First-principles data

crystal, symmetry, functional, result, experiment
Cs2SrMnI5Br, I4mm, HSEsol, electron effective mass 0.28 m0, -
Bi2GeO5, Cmc21, r²SCAN, calculated band gap 3.0 eV, "Bi2GeO5 (orthorhombic, Cmc21): optical gap 3.35 eV (powder, nanostructure, from absorption edge near 370 nm, nanosheet microflowers, UV-vis diffuse reflectance)"